Simulation summary

[DFT-r2SCAN] Co2ZrAl in Fm-3m: density = 6.97 g/cc, energy relative to competing phases = -84 meV per atom, atomization energy per atom = 5.18 eV atom⁻¹, electronic density of states at the Fermi level N(EF) = 0.24 per eV per atom
[phonons alone in r2SCAN, at 300 K] Ga4Ge4Sr3 in C2/m, No. 12: r2SCAN electron mean free path at 300 K, including any spin-orbit correction = 7.0 nm, phonon contribution to the electrical resistivity at 300 K = 55.30 μΩ cm
[DFT-HSE06] Ba4Nb2O9 in P63/m: net magnetization = 0.00 μ_B/atom
[DFT-r2SCAN] Bi2MnY6 in P-62m, No. 189: computed bandgap energy = 0.00 eV
[r2SCAN+U] AlBa2F11V2 in P32, No. 145 (remark: without LO-TO splitting): highest optical phonon frequency at Γ = 720 cm-1
[harmonic phonons in HSE06 (as a correction to r2SCAN's)] Li2PdO3 in C2/m: HSE06 mean phonon frequency ⟨ω⟩ = 385 cm-1, vibrational zero-point energy (ZPE) with the HSE06 hybrid functional = 71.6 meV per atom, lowest phonon frequency at cell-doubling wavevectors (HSE06, negative if imaginary) = 69 cm-1, phonon ω_max (HSE06) = 676 cm-1, HSE06-calculated single-axis √⟨u²⟩ of Li at T = 0 K = 0.0912 angstrom, ⟨F⟩_Li (HSE06) = 46.4 N/m
[DFT-r2SCAN] Zr4CuGe in I422: bulk modulus K = 117 GPa
[r2SCAN+rVV10] S2Sc2Se in Fddd, No. 70: net magnetization = 0.00 μ_B/atom
[r2SCAN+rVV10] Ni7Ta3 in P-1, No. 2: heat of formation = -0.31 eV atom⁻¹
[DFT-PBEsol] WPd2 in Immm: bulk modulus K = 272 GPa
[DFT-r2SCAN] AgAsO3 in R-3, No. 148: density = 6.43 g/cc, energy relative to competing phases = -19 meV per atom, atomization energy per atom = 3.84 eV atom⁻¹
[HSE06 with spin-orbit coupling where it matters, at 300 K] In2S3 in R-3c: density of states effective mass for electrons mde with the HSE06 hybrid functional = 0.11 m0
[anisotropic Eliashberg theory in r2SCAN] Au2HgIn2Sn in R3m, No. 160: Tc within anisotropic Migdal-Eliashberg theory at the r2SCAN level = 1.0 K
[HSEsol, of the electrons alone, at long wavelengths] O5V2 in P4/n, No. 85: refr. index = 2.157, optical birefringence = 0.405; vs expt.: O5V2 (Pmmn): refractive index = 2.42
[isotropic Eliashberg theory in r2SCAN] Sc2MgO in R-3m: isotropic Eliashberg Tc (r2SCAN, SOC-corrected where applicable) = 0.6 K
[DFT-r2SCAN] Ga2Lu3Mn3Si in P-62m, No. 189, (20-21)-oriented surface: surface energy σ = 1.54 J/m²